Q: What does MS0 give for epsilon-Au3In?
A: The N(E) within ~0.2 eV of EF is 0.286 states/eV per atom.

Q: What does HSE06 give for CaScCu2Ge2 in P-3m1?
A: The N(E) within ~0.2 eV of EF is 0.333 states/eV per atom, the Hill shear modulus is 48.40 GPa, the modulus of elasticity (Hill average) is 119.1 GPa, the single-crystal elastic constant C11 is 182.5 GPa, the single-crystal elastic constant C12 is 42.36 GPa and the single-crystal elastic constant C13 is 39.93 GPa.